Computed values

| Compound | Symmetry | System | Theory | Remark | Result |
|---|---|---|---|---|---|
| ZnIrBr₆ | P3̄ | - | SG4 | doubtful: it includes the strain energy of another functional's geometry | heat of formation -0.44 eV per atom |
| SrMoO3 | Imma | +1.5% uniaxial strain along [001] | PBEsol+DMFT | - | largest screened d-shell local moment in the paramagnetic phase 0.447 μB; maximum short-time (τ = 0) d-shell moment 1.755 μB; quasiparticle mass enhancement 1/Z 1.474 |
| Sr₃GeO | Pnma | -0.75% equibiaxial strain in (001) | r²SCAN | - | harmonic mean of the directional hole effective masses 0.183 m_0; energy difference ΔE with respect to the unstrained lattice 0.989 meV/atom; mean in-plane stress (negative in compression) -0.730 GPa |
| As7PS12 | Pm | - | rev-vdW-DF2 | - | CBM effective mass 0.35 m_0 |
| ordered Cd₀.₈Zn₀.₂S | R3m | +1.6% equibiaxial strain in (0001) | r²SCAN | - | calculated direct gap Eg,dir 1.589 eV |
| MnAu2Ag6 | P-1 | +2% uniaxial strain along [100] | v2-sregTM | - | DOS near EF (about ±0.2 eV) 0.331 states/eV per atom; spin polarization near the Fermi level -17.98 %; highest spin moment of any atom 4.039 μB |
| HgZn₃SeTe₃ | Amm2 | - | r²SCAN | - | atomic volume 28.7 Å3/atom |
| Sr₂FeIr₄Ge₃ | P4̄m2 | under uniaxial strain of -0.75% in the [110] direction | MGGAC | - | DOS near EF (about ±0.2 eV) 0.480 states/eV per atom; spin polarization near the Fermi level -30.32 %; highest spin moment of any atom 3.257 μB |
| Cu₂ZnGaTe₄ | Aem2 | - | PBEsol | - | DOS near EF (about ±0.4 eV) 0.365 states/eV per atom; G_VRH 19.57 GPa; Hill Young's modulus EH 52.63 GPa; maximum zone-centre phonon frequency ω_max of the modelled cell 209.3 1/cm; energy relative to the ordered I4̄2m structure 9.679 meV/atom; Poisson's ratio νH in the Hill approximation 0.345 |
| C₁₀H₈Cl₂F₂N₂Pt | P1̄ | under 1 GPa | r2SCAN+D3(BJ) | - | CBM effective mass 2.04 m_0 |
| Ba2IrZnO6 | Fm-3m | - | MACE-MPA-0 (machine-learned potential) | - | G_VRH 42.84 GPa; Hill Young's modulus EH 114.2 GPa; elastic stiffness c11 145.8 GPa; elastic stiffness c12 98.30 GPa; elastic stiffness c44 63.53 GPa; Poisson's ratio νH in the Hill approximation 0.333 |
| Ba₂MgN₆Si₆O₆ | R3̄ | - | HSE06 | - | atomic volume 14.0 Å3/atom |